DFT results

r2SCAN meta-GGA predicts that a Zn atom (bonded to 4 O; 2.92 Å from the defect) at an O vacancy (charge +2; the missing O was bonded to 1 Ga and 3 Zn; nearest metals Ga at 2.1 Å, Zn at 2.7 Å, Zn at 2.8 Å, Zn at 2.9 Å and Ga at 3.2 Å) in a-Ga-Zn-O (cation ratio Ga:Zn = 1:1) (remark: not checked against measurements; a learned potential made the glass; includes a lasting rearrangement of the glass; without the cell's charged background, about 0.2 eV higher per unit of positive charge; with the core hole its sign may differ) has an initial-state chemical shift of the Zn 1s binding energy from its mean in the defect-free film of 0.20 eV and an initial-state ΔBE(Zn 1s) vs. the same atom without the defect of 0.16 eV.
r2SCAN meta-GGA gives a Zn atom (bonded to 4 O; 3.67 Å from the defect) at interstitial H (charge -1; as a hydroxyl; nearest metals Zn at 2.3 Å, Zn at 2.4 Å, Zn at 2.5 Å, Zn at 2.5 Å and Zn at 2.5 Å) in a-In-Zn-O (cation ratio In:Zn = 1:3) (remark: not checked against measurements; a learned potential made the glass; it may ionize in a larger cell; metals trap two of the electrons, and in HSE06 such forms are almost never as stable as charge +1; without the cell's charged background, about 0.2 eV higher per unit of positive charge; with the core hole its sign may differ) an initial-state chemical shift of the Zn 1s binding energy from its mean in the defect-free film of 0.29 eV and an initial-state ΔBE(Zn 1s) vs. the same atom without the defect of 0.08 eV.
r2SCAN meta-GGA gives a Zn atom (bonded to 4 O; 2.53 Å from the defect) at interstitial H (charge +1; as a hydroxyl; nearest metals Zn at 2.2 Å, Zn at 2.5 Å, In at 2.6 Å, In at 2.6 Å and In at 2.8 Å) in a-In-Zn-O (cation ratio In:Zn = 1:2) (remark: not checked against measurements; a learned potential made the glass; without the cell's charged background, about 0.2 eV higher per unit of positive charge; with the core hole its sign may differ) an initial-state chemical shift of the Zn 1s binding energy from its mean in the defect-free film of -0.25 eV and an initial-state ΔBE(Zn 1s) vs. the same atom without the defect of 0.10 eV.
r2SCAN meta-GGA gives a Zn atom (bonded to 4 O; 3.76 Å from the defect) at an O vacancy with one H 2.3 Å away (charge -1; as H on metal; the missing O was bonded to 1 Ga and 3 Zn; the metals nearest to the vacant site are Zn at 1.3 Å, Ga at 1.5 Å, Zn at 2.0 Å, Zn at 2.4 Å and Zn at 3.5 Å) in amorphous Ga-Zn oxide (Ga:Zn = 1:5) (remark: not checked against measurements; a learned potential made the glass; metals trap two of the electrons, and in HSE06 such forms are almost never as stable as charge +1; without the cell's charged background, about 0.2 eV higher per unit of positive charge; with the core hole its sign may differ) an initial-state chemical shift of the Zn 1s binding energy from its mean in the defect-free film of -0.29 eV and an initial-state ΔBE(Zn 1s) vs. the same atom without the defect of 0.01 eV.
r2SCAN meta-GGA predicts that a Zn atom (bonded to 4 O; 3.96 Å from the defect) at an O vacancy (charge +2; the missing O was bonded to 1 Ga and 3 Zn; nearest metals Zn at 2.5 Å, Zn at 2.7 Å, Zn at 2.8 Å, Zn at 2.9 Å and Ga at 3.0 Å) in a-Ga-Zn-O (cation ratio Ga:Zn = 1:2) (remark: not checked against measurements; a learned potential made the glass; includes a lasting rearrangement of the glass; without the cell's charged background, about 0.2 eV higher per unit of positive charge; with the core hole its sign may differ) has an initial-state chemical shift of the Zn 1s binding energy from its mean in the defect-free film of -0.26 eV and an initial-state ΔBE(Zn 1s) vs. the same atom without the defect of -0.14 eV.
r2SCAN meta-GGA predicts that a Zn atom (bonded to 5 O; to 4 O without the defect; 2.69 Å from the defect) at an O vacancy holding one H (charge -1; as H on metal; the missing O was bonded to 3 Ga; nearest metals Ga at 1.5 Å, Ga at 2.0 Å, Zn at 2.7 Å, Ga at 2.8 Å and Zn at 3.4 Å) in a-Ga-Zn-O (cation ratio Ga:Zn = 2:1) (remark: not checked against measurements; a learned potential made the glass; metals trap two of the electrons; without the cell's charged background, about 0.2 eV higher per unit of positive charge; with the core hole its sign may differ) has an initial-state chemical shift of the Zn 1s binding energy from its mean in the defect-free film of 0.11 eV and an initial-state ΔBE(Zn 1s) vs. the same atom without the defect of -0.28 eV.
r2SCAN meta-GGA gives a Zn atom (bonded to 4 O; 2.44 Å from the defect) at interstitial H (charge -1; as H on metal; nearest metals In at 1.8 Å, Zn at 2.4 Å, Zn at 2.5 Å, In at 2.8 Å and Zn at 3.0 Å) in amorphous 2:1:3 indium-gallium-zinc oxide (remark: not checked against measurements; a learned potential made the glass; usually not the lowest form at this charge; without the cell's charged background, about 0.2 eV higher per unit of positive charge; with the core hole its sign may differ) an initial-state chemical shift of the Zn 1s binding energy from its mean in the defect-free film of 0.10 eV and an initial-state ΔBE(Zn 1s) vs. the same atom without the defect of -0.02 eV.
r2SCAN meta-GGA predicts that a Zn atom (neighbours O at 1.99, 2.01, 2.04, 2.06 and 2.36 Å; nearest metal Ga at 2.97 Å; 3.09 Å from the defect) at interstitial H (charge +1; as a hydroxyl; nearest metals Ga at 2.4 Å, Ga at 2.4 Å, Ga at 2.5 Å, Ga at 2.9 Å and Zn at 3.1 Å) in a-Ga-Zn-O (cation ratio Ga:Zn = 5:1) (remark: not checked against measurements; a learned potential made the glass; without the cell's charged background, about 0.2 eV higher per unit of positive charge; with the core hole its sign may differ) has an initial-state chemical shift of the Zn 1s binding energy from its mean in the defect-free film of 0.12 eV and an initial-state ΔBE(Zn 1s) vs. the same atom without the defect of 0.57 eV.
r2SCAN meta-GGA predicts that a Zn atom (neighbours O at 1.97, 1.99 and 2.01 Å; H at 1.70 Å; nearest metal Zn at 2.60 Å; 1.7 Å from the defect) at an O vacancy with one H 4.8 Å away (charge -1; as H on metal; the missing O was bonded to 1 In and 2 Zn; the metals nearest to the vacant site are In at 1.4 Å, Zn at 2.0 Å, Zn at 2.5 Å, Zn at 3.1 Å and Zn at 3.3 Å) in amorphous 1:1:2 indium-gallium-zinc oxide (remark: not checked against measurements; a learned potential made the glass; metals trap two of the electrons, and in HSE06 such forms are almost never as stable as charge +1; without the cell's charged background, about 0.2 eV higher per unit of positive charge; with the core hole its sign may differ) has an initial-state chemical shift of the Zn 1s binding energy from its mean in the defect-free film of 0.27 eV and an initial-state ΔBE(Zn 1s) vs. the same atom without the defect of 0.05 eV.
r2SCAN meta-GGA gives a Zn atom (with a share of the trapped electrons; neighbours O at 1.96, 2.07 and 2.16 Å; nearest metal Ga at 2.42 Å; 1.78 Å from the defect) at an O vacancy with one H 2.2 Å away (charge -1; as H on metal; the missing O was bonded to 1 In, 1 Ga and 2 Zn; the metals nearest to the vacant site are Ga at 1.7 Å, Zn at 1.8 Å, Zn at 2.3 Å, In at 2.4 Å and Zn at 2.9 Å) in non-crystalline InGaZnO4 formed by cooling at 3 kelvin per picosecond (remark: not checked against measurements; a learned potential made the glass; metals trap two of the electrons, and in HSE06 such forms are almost never as stable as charge +1; without the cell's charged background, about 0.2 eV higher per unit of positive charge; with the core hole its sign may differ) an initial-state chemical shift of the Zn 1s binding energy from its mean in the defect-free film of 0.73 eV and an initial-state ΔBE(Zn 1s) vs. the same atom without the defect of 0.42 eV.
r2SCAN meta-GGA predicts that a Zn atom (bonded to 4 O; to 5 O without the defect; 3.45 Å from the defect) at an O vacancy with one H 3.7 Å away (charge -1; as H on metal; the missing O was bonded to 1 Ga and 3 Zn; the metals nearest to the vacant site are Ga at 1.3 Å, Ga at 1.7 Å, Zn at 2.3 Å, Zn at 3.3 Å and Zn at 3.4 Å) in amorphous In-Ga-Zn oxide (In:Ga:Zn = 1:3:6) (remark: not checked against measurements; a learned potential made the glass; metals trap two of the electrons, and in HSE06 such forms are almost never as stable as charge +1; without the cell's charged background, about 0.2 eV higher per unit of positive charge; with the core hole its sign may differ) has an initial-state chemical shift of the Zn 1s binding energy from its mean in the defect-free film of 0.21 eV and an initial-state ΔBE(Zn 1s) vs. the same atom without the defect of 0.10 eV.
r2SCAN meta-GGA predicts that a Zn atom (bonded to 3 O; 3.58 Å from the defect) at an O vacancy holding one H (charge +1; as H on metal; the missing O was bonded to 1 In and 2 Zn; nearest metals Zn at 1.8 Å, In at 2.1 Å, Zn at 2.4 Å, Zn at 3.4 Å and Zn at 3.5 Å) in amorphous In-Zn oxide (In:Zn = 1:1) (remark: not checked against measurements; a learned potential made the glass; the structure isn't a minimum in HSE06; without the cell's charged background, about 0.2 eV higher per unit of positive charge; with the core hole its sign may differ) has an initial-state chemical shift of the Zn 1s binding energy from its mean in the defect-free film of 0.68 eV and an initial-state ΔBE(Zn 1s) vs. the same atom without the defect of 0.08 eV.
r2SCAN meta-GGA gives a Zn atom (bonded to 4 O; to 5 O without the defect; 2.45 Å from the defect) at interstitial H (charge -1; as H on metal; nearest metals Zn at 1.7 Å, In at 2.0 Å, Zn at 2.5 Å, In at 3.1 Å and In at 3.3 Å) in a-In-Zn-O (cation ratio In:Zn = 2:1) (remark: not checked against measurements; a learned potential made the glass; usually not the lowest form at this charge; includes a lasting rearrangement of the glass; without the cell's charged background, about 0.2 eV higher per unit of positive charge; with the core hole its sign may differ) an initial-state chemical shift of the Zn 1s binding energy from its mean in the defect-free film of -0.09 eV and an initial-state ΔBE(Zn 1s) vs. the same atom without the defect of 0.17 eV.
r2SCAN meta-GGA gives a Zn atom (bonded to 3 O; to 4 O without the defect; 3.87 Å from the defect) at an O vacancy (charge +2; the missing O was bonded to 1 In and 3 Zn; nearest metals Zn at 2.0 Å, Zn at 2.2 Å, Zn at 2.5 Å, In at 2.6 Å and In at 3.3 Å) in a-In-Zn-O (cation ratio In:Zn = 1:5) (remark: not checked against measurements; a learned potential made the glass; without the cell's charged background, about 0.2 eV higher per unit of positive charge; with the core hole its sign may differ) an initial-state chemical shift of the Zn 1s binding energy from its mean in the defect-free film of 0.79 eV and an initial-state ΔBE(Zn 1s) vs. the same atom without the defect of 0.51 eV.
r2SCAN meta-GGA gives a Zn atom (bonded to 4 O; 3.35 Å from the defect) at interstitial H (charge -1; as H on metal; nearest metals Ga at 1.6 Å, Ga at 2.7 Å, Ga at 2.9 Å, Zn at 3.2 Å and Zn at 3.4 Å) in amorphous 1:2:1 indium-gallium-zinc oxide (remark: not checked against measurements; a learned potential made the glass; usually not the lowest form at this charge; without the cell's charged background, about 0.2 eV higher per unit of positive charge; with the core hole its sign may differ) an initial-state chemical shift of the Zn 1s binding energy from its mean in the defect-free film of -0.12 eV and an initial-state ΔBE(Zn 1s) vs. the same atom without the defect of -0.12 eV.
r2SCAN meta-GGA predicts that a Zn atom (bonded to 4 O; 3.11 Å from the defect) at interstitial H (charge -1; as a hydroxyl; nearest metals Zn at 2.4 Å, In at 2.5 Å, Zn at 2.7 Å, In at 2.9 Å and In at 3.0 Å) in amorphous In-Ga-Zn oxide (In:Ga:Zn = 2:1:2) (remark: not checked against measurements; a learned potential made the glass; it may ionize in a larger cell; metals trap two of the electrons, and in HSE06 such forms are almost never as stable as charge +1; without the cell's charged background, about 0.2 eV higher per unit of positive charge; with the core hole its sign may differ) has an initial-state chemical shift of the Zn 1s binding energy from its mean in the defect-free film of 0.04 eV and an initial-state ΔBE(Zn 1s) vs. the same atom without the defect of -0.03 eV.
r2SCAN meta-GGA predicts that a Zn atom (bonded to 4 O; 3.75 Å from the defect) at an O vacancy with one H 2.1 Å away (charge -1; as H on metal; the missing O was bonded to 2 In and 2 Zn; the metals nearest to the vacant site are In at 1.4 Å, Zn at 2.2 Å, Zn at 2.6 Å, Zn at 2.7 Å and In at 2.7 Å) in amorphous 5:1:6 indium-gallium-zinc oxide (remark: not checked against measurements; a learned potential made the glass; the structure isn't a minimum in HSE06; it may ionize in a larger cell; metals trap two of the electrons, and in HSE06 such forms are almost never as stable as charge +1; without the cell's charged background, about 0.2 eV higher per unit of positive charge; with the core hole its sign may differ) has an initial-state chemical shift of the Zn 1s binding energy from its mean in the defect-free film of 0.29 eV and an initial-state ΔBE(Zn 1s) vs. the same atom without the defect of 0.09 eV.
r2SCAN meta-GGA gives a Zn atom (bonded to 5 O; 2.43 Å from the defect) at interstitial H (charge -1; as a hydroxyl; nearest metals Ga at 2.4 Å, Zn at 2.4 Å, In at 2.7 Å, Ga at 3.0 Å and Ga at 3.0 Å) in amorphous In-Ga-Zn oxide (In:Ga:Zn = 1:3:2) (remark: not checked against measurements; a learned potential made the glass; metals trap two of the electrons, and in HSE06 such forms are almost never as stable as charge +1; without the cell's charged background, about 0.2 eV higher per unit of positive charge; with the core hole its sign may differ) an initial-state chemical shift of the Zn 1s binding energy from its mean in the defect-free film of -0.58 eV and an initial-state ΔBE(Zn 1s) vs. the same atom without the defect of -0.37 eV.
r2SCAN meta-GGA predicts that a Zn atom (bonded to 4 O; 2.74 Å from the defect) at interstitial H (charge +1; as a hydroxyl; nearest metals Zn at 2.4 Å, In at 2.5 Å, Zn at 2.7 Å, In at 2.8 Å and Ga at 2.8 Å) in amorphous In-Ga-Zn oxide (In:Ga:Zn = 3:1:2) (remark: not checked against measurements; a learned potential made the glass; without the cell's charged background, about 0.2 eV higher per unit of positive charge; with the core hole its sign may differ) has an initial-state chemical shift of the Zn 1s binding energy from its mean in the defect-free film of 0.33 eV and an initial-state ΔBE(Zn 1s) vs. the same atom without the defect of 0.20 eV.
r2SCAN meta-GGA gives a Zn atom (neighbours O at 1.98, 1.98 and 2.05 Å; H at 1.63 Å; nearest metal In at 3.16 Å; 1.63 Å from the defect) at an O vacancy holding two H (charge +2; as one H on metal and a hydroxyl; the missing O was bonded to 2 In and 1 Zn; nearest metals Zn at 1.9 Å, In at 2.3 Å, In at 2.5 Å, Zn at 2.7 Å and In at 3.4 Å) in amorphous In-Zn oxide (In:Zn = 5:1) (remark: not checked against measurements; a learned potential made the glass; without the cell's charged background, about 0.2 eV higher per unit of positive charge; with the core hole its sign may differ) an initial-state chemical shift of the Zn 1s binding energy from its mean in the defect-free film of 0.68 eV and an initial-state ΔBE(Zn 1s) vs. the same atom without the defect of 0.76 eV.
r2SCAN meta-GGA predicts that a Zn atom (bonded to 4 O; 3.53 Å from the defect) at interstitial H (charge -1; as a hydroxyl; nearest metals Ga at 2.3 Å, In at 2.5 Å, Ga at 2.5 Å, In at 2.6 Å and In at 2.9 Å) in amorphous In-Ga-Zn oxide (In:Ga:Zn = 3:2:1) (remark: not checked against measurements; a learned potential made the glass; metals trap two of the electrons, and in HSE06 such forms are almost never as stable as charge +1; includes a lasting rearrangement of the glass; without the cell's charged background, about 0.2 eV higher per unit of positive charge; with the core hole its sign may differ) has an initial-state chemical shift of the Zn 1s binding energy from its mean in the defect-free film of 0.20 eV and an initial-state ΔBE(Zn 1s) vs. the same atom without the defect of -0.02 eV.